Computed values

| formula | symmetry | system | method | remark | result |
|---|---|---|---|---|---|
| atomic F adsorbed on fluorinated rutile SnO2(110), with 4.7 terminal F and 4.7 bridging F per nm² | - | surface concentration 0.78E14 cm-2 | HSE06-D3//r²SCAN+rVV10 | not checked against measurements; depends on the slab's thickness | energy of adsorption, negative when adsorption is favorable -0.11 eV; adsorption energy with respect to 1/2 F₂(g) 0.66 eV |
| wurtzite gallium nitride | P6₃mc | substitutional Ge on the Ga site paired with a missing Ga atom, charge 0, spin 1, about C1 symmetry, nucleus: N with 3 Ga at 1.92 to 1.93 Å, 3.6 Å from the atom with the most spin | r²SCAN on HSE06 geometries | - | ¹⁴N nuclear quadrupole coupling constant 3.52 MHz; atomic spin population (Voronoi partitioning) 0.774 electrons |
| alpha-alumina | - | substitutional Sn on the Al site, q = 0, S = 1/2, approximately C3 symmetry | r²SCAN on HSE06 geometries | this charge is never the stable one | total aluminum spin population 0.01 electrons; total oxygen spin population 0.59 electrons; total tin spin population 0.40 electrons |
| non-crystalline Ga-Zn oxide of metal composition Ga:Zn = 2:1 | - | O atom (bonded to 2 Ga and 2 Zn at 1.90 to 2.19 Å), quenched structure 1, no defects | r²SCAN with semicore states | such values missed their lab check; a learned potential made the glass | electric quadrupole coupling constant C_Q of the O-17 nucleus -3.72 MHz |
| CH₃NCCH* on Al-terminated RuAl(100) | - | - | rev-vdW-DF2 | this method missed its lab check | E_f [CH₄(g)/NH₃(g)/H₂(g) reference] 3.43 eV |
| diamond cubic silicon | - | Tc on a lattice site, charge +1, spin 1, about Td symmetry, nucleus: Tc with 4 Si at 2.41 to 2.42 Å, part of the defect and with the most spin | PBEsol on HSE06 geometries | not fully relaxed; another electronic state than HSE06's; not a gapped ground state in this method | atomic spin population (Voronoi partitioning) 0.499 electrons |
| low quartz (silica) | - | substitutional Pt on the Si site, lowest-energy structure taken separately for each charge | r²SCAN | the supercell may bias an open shell's anisotropy; not checked against measurements | algebraically smallest eigenvalue of Pij, the elastic dipole tensor, in the 0 charge state (positive if the crystal expands) 1.7 eV; intermediate eigenvalue of the elastic dipole tensor in charge state 0 (positive for lattice expansion) 4.2 eV; highest principal component of the elastic dipole tensor, P_max (charge state 0, positive for expansion of the host) 13.7 eV |
| first transition state in the aqueous cleavage of the Si-C bond of Si(OH)2F-CH2SiH3 (a cluster model of SiC or SiCO) by OH⁻ | - | 3 further explicit waters, etchant at 1 mol/L, associative path; at this point: Si-O forms and 2 H transfers | ωB97M-V/SMD//B3LYP-D4 | - | Si-C Wiberg bond order (bond to the leaving group) 0.74; intrinsic atomic orbital partial charge on the central silicon atom 1.82 e; IAO charge on the leaving C -1.12 e; Wiberg bond order (WBO) of the forming silicon–oxygen bond 0.32 |